DFT results

Compound & Space group & Case & Functional & Remark & Result \\
\hline
gas-phase dissociative electron attachment e⁻ + CH2(SiMe3)2 → CH2SiMe3 + SiMe3⁻ & - & parent molecule: bis(trimethylsilyl)methane & PBE0-D3(BJ)//ωB97X-D3(BJ) & not checked against measurements & 0 K thermochemical threshold energy 3.07 eV \\
α-cristobalite SiO2(101) with 4.9 single silanols per nm² & - & etch step (*O)3Si(NH2) + HCl(g) → (*O)3SiCl + NH3(g) (HCl replacing NH2), 1.63 nm² cell & RPBE//r2SCAN+rVV10 & not checked against measurements & E$_{rxn}$ (non-interacting products minus non-interacting reactants) -0.26 eV; relative energy of the adsorbed product state (separated reactants = 0) -0.17 eV; desorption energy of the gas-phase product -0.10 eV \\
aqueous equilibrium [GeF3]⁻ + F⁻ ⇌ [GeF4]²⁻ & - & - & DLPNO-CCSD(T)/CBS//B3LYP-D4 plus ωB97M-V/SMD solvation with no outer waters & the same calculation in ωB97M-V/SMD missed its lab check; the method's mean absolute error on like measurements is 9.5 log units & binding constant expressed as log10 K at 25 °C -4.1 \\
HfAl & Cmcm & antisite disorder, long-range order parameter 0.00, where 1 is ordered and 0 random & r2SCAN on PBEsol geometries & the lattice partly rebuilt itself on relaxing; a cell changed shape, which a film might not allow & Fermi-level DOS per atom 0.60 states/(eV atom); per-atom energy increase over the pristine crystal 0.224 eV/atom \\